{"compound": "delafossite CuBO₂", "method": "vdW-DF-cx", "magnetic moment [μB per atom]": 0.00}
{"compound": "Pt₂SeBr₂", "space_group": "I4̄m2", "method": "r2SCAN", "magnetic moment [μB per atom]": 0.00}
{"compound": "PtGeSe", "space_group": "P2₁3", "method": "r2SCAN", "magnetic moment [μB per atom]": 0.00}
{"compound": "YHI", "space_group": "R3̄m", "method": "r²SCAN+rVV10", "magnetic moment [μB per atom]": 0.00}
{"compound": "Ca5As3H", "space_group": "P63/mcm", "method": "HSE06", "magnetic moment [μB per atom]": 0.00}
{"compound": "NaLi₂Sb", "space_group": "Fm3̄m", "method": "r²SCAN+rVV10", "magnetic moment [μB per atom]": 0.00}
{"compound": "NaTh₂Se₄S₂", "space_group": "Immm", "method": "r²SCAN+rVV10", "magnetic moment [μB per atom]": 0.00}
{"compound": "LiAsO₂", "space_group": "P2₁", "method": "r2SCAN", "magnetic moment [μB per atom]": 0.00}
{"compound": "Ca(IO₃)(OH)", "space_group": "P1", "method": "r2SCAN", "magnetic moment [μB per atom]": 0.00}
{"compound": "Ba₂Ti₃O₈", "space_group": "P4bm", "method": "r2SCAN", "magnetic moment [μB per atom]": 0.00}
{"compound": "ZnGa₂TiN₄", "space_group": "P4̄2m", "method": "r2SCAN", "magnetic moment [μB per atom]": 0.00}
{"compound": "LaCdAl", "space_group": "Imma", "method": "PBE", "magnetic moment [μB per atom]": 0.00}
{"compound": "ICl₃", "space_group": "P1̄", "method": "r²SCAN+rVV10", "magnetic moment [μB per atom]": 0.00}
{"compound": "Sc₂TiSb₃", "space_group": "R3̄m", "method": "PBE", "magnetic moment [μB per atom]": 0.00}
{"compound": "NiSnS", "space_group": "Pca21", "method": "r2SCAN", "magnetic moment [μB per atom]": 0.00}
{"compound": "HoNiSi₃", "space_group": "Cmmm", "method": "r2SCAN", "remark": "4f moments left out", "magnetic moment [μB per atom]": 0.00}
{"compound": "ordered Ba₀.₅Ca₀.₅Ni₂P₂", "space_group": "P4/mmm", "method": "r2SCAN", "magnetic moment [μB per atom]": 0.00}
{"compound": "coesite (SiO2)", "space_group": "C2/c", "method": "r2SCAN", "magnetic moment [μB per atom]": 0.00}
{"compound": "monoclinic Nb₆C₅", "method": "r2SCAN", "magnetic moment [μB per atom]": 0.00}
{"compound": "Li₂Pd", "space_group": "I4/mmm", "method": "r2SCAN", "magnetic moment [μB per atom]": 0.00}
{"compound": "LiTcO3", "space_group": "Pm-3m", "method": "r2SCAN", "magnetic moment [μB per atom]": 0.00}
{"compound": "SbOBr", "space_group": "Pmn2₁", "method": "r²SCAN+rVV10", "magnetic moment [μB per atom]": 0.00}
{"compound": "Ba3Pt2Bi3", "space_group": "Cm", "method": "r2SCAN", "magnetic moment [μB per atom]": 0.00}
{"compound": "Y₃H₂Te₃", "space_group": "R3̄m", "method": "r²SCAN+rVV10", "magnetic moment [μB per atom]": 0.00}
{"compound": "LaTiOS₂", "space_group": "Pnma", "method": "r²SCAN+rVV10", "magnetic moment [μB per atom]": 0.00}
{"compound": "PrRuBN", "space_group": "P4/nmm", "method": "r2SCAN", "remark": "4f moments left out", "magnetic moment [μB per atom]": 0.00}
{"compound": "ordered Na₀.₅Li₀.₅NbO₃", "space_group": "P3̄1c", "method": "r2SCAN", "magnetic moment [μB per atom]": 0.00}
{"compound": "Sr2ZnGeN", "space_group": "P21/m", "method": "r²SCAN+rVV10", "magnetic moment [μB per atom]": 0.04}
{"compound": "kalsilite (KAlSiO4)", "space_group": "P63", "method": "r2SCAN", "magnetic moment [μB per atom]": 0.00}
{"compound": "Na₃PO₄", "space_group": "R3c", "method": "r2SCAN", "magnetic moment [μB per atom]": 0.00}
{"compound": "LuRh₃H₄", "space_group": "Pm3̄m", "method": "r2SCAN", "magnetic moment [μB per atom]": 0.00}
{"compound": "YInTe₃", "space_group": "P3m1", "method": "optB86b-vdW", "magnetic moment [μB per atom]": 0.00}